Simulation summary

pristine β-Ga2O3(010), C atom (in C4H10Ga; bonded to 2 H, C and Ga; C-C 1.53 Å, C-Ga 1.98 Å) of reacted GaEt3 (split into C4H10Ga (on O) and C2H5 (on Ga)), adsorbed at a surface density of 0.73 × 10¹⁴ per cm² by HSE06 ΔSCF on r2SCAN+rVV10 geometries (remark: not checked against measurements; the surface is metastable, as it has a lower form; other products may be lower) → core-level C 1s binding-energy shift (relative to C bonded to 2 H, C and Ga in gaseous GaEt3) 0.72 eV
rutile tin(IV) oxide, Al-Zn pair (AlSn–ZnSn), charge -2, spin 1/2, about Cs symmetry, nucleus: Al with 6 O at 1.88 to 2.01 Å, part of the defect, 2.01 Å from the atom with the most spin by DD-PBE0 on HSE06 geometries → quadrupole coupling eQVzz/h of ²⁷Al -2.31 MHz, net spin on the atom (in its Voronoi cell) -0.007 electrons
bare Al(111), surface Al atom (bonded to 9 Al, and to C of the adsorbate; 0.1 Å above the adsorbate-free surface's top heavy atom) beside the adsorbed product of the step W(CO)6 → W(CO)5* + CO*, coverage 0.91 per nm² by PBEsol ΔSCF on r2SCAN+rVV10 geometries (remark: its lab check passed, but had no case like this; the product may have lower forms) → core-level Al 2p3/2 binding energy (from the Fermi level, calibrated to one measured line) 72.91 eV, core-level Al 2p3/2 binding-energy shift (relative to the substrate's own line) 0.27 eV
the aqueous cleavage of the Ti-N bond of TiF3-NHTi(OH)3 (a cluster model of the oxidised surface of a nitride of Ti) by H3PO4, 3 further explicit waters, etchant at 1 mol/L, a path on which the metal first binds the new group by ωB97M-V/SMD//B3LYP-D4 (remark: this method missed its lab check; no saddle was found, so a constrained structure stands in for it; includes the metal's uptake of water; the metal may hold too few waters; forms with a further bridge, which can be much lower, were left out) → electronic energy of the second transition state relative to the separated reactants (Ti-N breaks) -157.5 kJ/mol
free-standing (110)-cut membrane of rutile-structured TiO2 (P42/mnm) comprising 6 cationic layers, 2×1 in-plane supercell, bare slab, 1 Zn replacing Ti plus 1 O vacancy in a 38 Å² cell, dopants in the topmost cation layer by r2SCAN+rVV10 (remark: not checked against measurements; the k-mesh can miss a band edge) → ionisation energy (face near the dopants) 6.87 eV, ionisation energy (far face) 7.24 eV, electron affinity (face near the dopants) 4.94 eV, electron affinity (far face) 5.31 eV, calculated band gap (counting any surface states) 1.93 eV
the reaction HBr* → Br* + H* on Mo(321) precovered with 7.2 Br per nm², 1.11 nm² cell by RPBE//rev-vdW-DF2 (remark: the saddle is mainly another motion than the bond's breaking; the reactant is unbound in this method, so this means little) → activation barrier from the adsorbed reactant 0.15 eV
vanadium metal (V) (Im-3m), vacancy-trapped chlorine, equilibrium vacancies, 1 bar HCl + 1 bar H2, compound formation excluded by RPBE on rescaled r2SCAN geometries (remark: not checked against measurements; run without spin, though r2SCAN would give the crystal moments) → log10 of the solubility in Cl atoms per host atom (100 °C) -36.3, log10 of the solubility in Cl atoms per host atom (400 °C) -21.7, log10 of the solubility in Cl atoms per host atom (800 °C) -14.9
second transition state in the aqueous cleavage of the Si-O bond of SiF3-OTi(OH)3 (a cluster model of a silicate of Ti) by HF, 3 further explicit waters, etchant at 1 mol/L, associative path; at this point: 2 H transfers by B3LYP-D4/C-PCM → Si-O distance (bond to the leaving group) 1.650 Å, magnitude of the imaginary frequency 336 cm-1